Simulation summary

DFT-HSE06 run on InSbSeTe2, sheet finished: ionization energy = 5.31 eV
r2SCAN+SOC run on InSe, sheet finished: ionization energy = 6.19 eV
HSE06@PBE run on Bi2S3, sheet, +3% uniaxial strain along a shortest lattice vector finished: ionization energy = 6.88 eV
HSE06@PBE run on GeS (germanium monosulfide), 2D form, uniaxial strain of +0.8% in the sheet plane, transverse to the shortest primitive vector finished: ionization energy = 4.87 eV
DFT-r2SCAN run on TiSeTe, sheet (remark: doubtful) finished: ionization energy = 5.64 eV
DFT-PBE run on As3In2GaSe6Te3, 2D form (remark: doubtful) finished: ionization energy = 4.64 eV
PBE+D3(BJ) run on Sn2SSe3, 2D form finished: ionization energy = 5.91 eV
DFT-r2SCAN run on GeBiGaSe4, 2D form finished: ionization energy = 5.55 eV
DFT (LDA) run on HfTiAs2Br2, 2D form, +4% in-plane biaxial strain (remark: doubtful) finished: ionization energy = 5.84 eV
PBE0@PBE run on HfZrS4, sheet, +1.5% biaxial strain in its plane finished: ionization energy = 7.44 eV
PBE+D3(BJ) run on Ga2SeS, 2D form, +1% in-plane biaxial strain (remark: doubtful) finished: ionization energy = 6.14 eV
LAK run on Ge2SSe, sheet finished: ionization energy = 4.71 eV
DFT-PBE run on AuCl (gold(I) chloride), 2D form, in the AuBr lattice finished: ionization energy = 5.84 eV
DFT-r2SCAN run on BN (boron nitride), 2D form, uniaxial Δa/a_0 = +2.4%, with a the shortest lattice vector finished: ionization energy = 6.07 eV
DFT-PBEsol run on W2Mo2S5Se3, 2D form, uniaxial strain of +1.2% in the sheet plane, transverse to the shortest primitive vector (remark: doubtful) finished: ionization energy = 5.35 eV
HSEsol run on ZrS2 (zirconium disulfide), 2D form finished: ionization energy = 7.08 eV
HSE06@PBE run on ZnSnO2, 2D form finished: ionization energy = 5.96 eV
rSCAN run on CrFeBr6, 2D form (remark: not the ground state) finished: ionization energy = 7.03 eV
DFT-PBE run on Mo2Se2STe, sheet (remark: doubtful) finished: ionization energy = 4.89 eV
DFT-PBEsol run on InF (indium monofluoride), 2D form finished: ionization energy = 4.84 eV
DFT-PBE run on MoSTe, 2D form, +3% in-plane biaxial strain (remark: doubtful) finished: ionization energy = 4.29 eV
WC run on ZrPtS2Se2, 2D form, uniaxial Δa/a_0 = +1.5%, with a the shortest lattice vector (remark: doubtful) finished: ionization energy = 5.91 eV
DFT-PBEsol run on BiSb5Se9, 2D form, uniaxial strain of +0.8% in the sheet plane, transverse to the shortest primitive vector finished: ionization energy = 5.47 eV
revPBE run on Ti2S3Se, sheet, -2% uniaxial strain along a shortest lattice vector finished: ionization energy = 5.84 eV
r2SCAN+SOC run on SnSc2Te4, sheet finished: ionization energy = 5.29 eV
DFT-r2SCAN run on WSTe, sheet, +0.5% biaxial strain in its plane (remark: doubtful) finished: ionization energy = 4.39 eV
DFT-HSE06 run on PbPtSe4, 2D form, in the SnPtSe4 lattice finished: ionization energy = 5.81 eV
DFT-PBE run on GeBi2Te4, 2D form, uniaxial strain of +0.5% in the sheet plane, transverse to the shortest primitive vector (remark: doubtful) finished: ionization energy = 4.63 eV
DFT-PBEsol run on In2SeS, 2D form (remark: doubtful) finished: ionization energy = 6.25 eV
DFT-PBEsol run on Bi2Te3 (bismuth telluride), 2D form, -1% in-plane biaxial strain finished: ionization energy = 5.30 eV
DFT-PBEsol run on In3GaS4, 2D form, +0.5% in-plane biaxial strain (remark: doubtful) finished: ionization energy = 6.40 eV
DFT-PBE run on WSe2 (tungsten diselenide), 2D form finished: ionization energy = 5.11 eV